First-principles data

Within AM05, indium on the gallium site in MgPt5Ga in P4/mmm (1 in 4) is found to have a N(E) within ~0.4 eV of EF of 0.774 states/eV per atom.
Within r2SCAN+rVV10, a neutral hydrogen interstitial in SrY3Zn4 in P4/mmm (32-atom cell) is found to have a N(E) within ~0.4 eV of EF of 0.670 states/eV per atom.
Si substituting for Ga in CrIrGa2 in Fm-3m (1 in 16) was studied in r2SCAN+rVV10, where its N(E) within ~0.4 eV of EF equals 0.400 states/eV per atom, its spin polarisation near the Fermi level equals 54.80 %, its net spin magnetic moment per cell equals 27.23 μ_B and its max. atomic spin moment ms equals 3.430 μ_B.
MgPt6Ga in P4/mmm was studied in r2SCAN, where its N(E) within ~0.4 eV of EF equals 0.637 states/eV per atom.
Silver on the magnesium site in MgZrRh in P4/nmm (1 in 18) was studied in HSE06, where its N(E) within ~0.4 eV of EF equals 0.443 states/eV per atom.
IrCoCuSi in F-43m was studied in optB88-vdW, where its N(E) within ~0.4 eV of EF equals 0.660 states/eV per atom.
Within HSE06, neutral antisite strontium on the bismuth sublattice in Sr2Sc2Bi2S in I4/mmm (35-atom cell) is found to have a N(E) within ~0.4 eV of EF of 0.798 states/eV per atom.
Within r2SCAN, a neutral boron interstitial in Rh8Al in I4/mmm (27-atom cell) is found to have a N(E) within ~0.4 eV of EF of 1.212 states/eV per atom.
Sc3Au2Al2Zn2 in Cm was studied in r2SCAN-L, where its N(E) within ~0.4 eV of EF equals 0.601 states/eV per atom.
TaNb6C3N4 in Cm was studied in PBEsol, where its N(E) within ~0.4 eV of EF equals 0.470 states/eV per atom.
MnCoPd2Ni8 in P-1 was studied in HSEsol, where its N(E) within ~0.4 eV of EF equals 0.257 states/eV per atom, its spin polarisation near the Fermi level equals -19.63 % and its max. atomic spin moment ms equals 3.951 μ_B.
Neutral antisite titanium on the strontium sublattice in SrCuTiH6 in F-43m (36-atom cell) was studied in r2SCAN, where its N(E) within ~0.4 eV of EF equals 0.187 states/eV per atom, its spin polarisation near the Fermi level equals 43.22 %, its net spin magnetic moment per cell equals 5.974 μ_B and its max. atomic spin moment ms equals 1.919 μ_B.
Within PBEsol, Ir3RhAl12 in Imm2 is found to have a N(E) within ~0.4 eV of EF of 0.228 states/eV per atom and a mixing enthalpy with respect to P63/mmc IrAl3 and P63/mmc RhAl3 of 1.904 meV per atom.
Within HISS, a neutral Mg-on-Pt antisite (next to 4 Mg and 8 Pt) in MgPt2 in I41/amd (24-atom cell) is found to have a N(E) within ~0.4 eV of EF of 0.287 states/eV per atom.
Within HSE06, PdPtGe in P4/nmm is found to have a N(E) within ~0.4 eV of EF of 0.141 states/eV per atom.
Within r2SCAN, C substituting for B in SrCaPt8B2 in P6/mmm (16.7% C) is found to have a N(E) within ~0.4 eV of EF of 0.456 states/eV per atom.
Tin on the aluminum site in Cu2ZnAlSe4 in I-42m (1 in 4) was studied in r2SCAN+rVV10+SOC, where its N(E) within ~0.4 eV of EF equals 0.449 states/eV per atom.
TiW2 in I4/mmm was studied in HSE06, where its N(E) within ~0.4 eV of EF equals 0.823 states/eV per atom.
Pd2Sn4Sb in R-3m was studied in HISS, where its N(E) within ~0.4 eV of EF equals 0.371 states/eV per atom.
Niobium on the copper site in rhombohedral LaCuO3 (1 in 8) was studied in PBEsol, where its N(E) within ~0.4 eV of EF equals 0.269 states/eV per atom.
Within HSE06, NbIr3 in R-3m is found to have a N(E) within ~0.4 eV of EF of 0.264 states/eV per atom, a Hill shear modulus of 244.7 GPa, a Young's modulus (Voigt–Reuss–Hill average) of 597.6 GPa, an elastic stiffness c11 of 710.8 GPa, an elastic stiffness c12 of 197.4 GPa and an elastic stiffness c13 of 164.4 GPa.
Within HSE06, BaPtZn in P63/mmc (remark: doubtful) is found to have a N(E) within ~0.4 eV of EF of 0.322 states/eV per atom.
Within PBEsol, hafnium on the lanthanum site in MgLaSi2 in I41/amd (1 in 8) is found to have a N(E) within ~0.4 eV of EF of 0.306 states/eV per atom.
Fe substituting for Mn in Mn in Fm-3m (1 in 27) was studied in PBEsol, where its N(E) within ~0.4 eV of EF equals 1.452 states/eV per atom.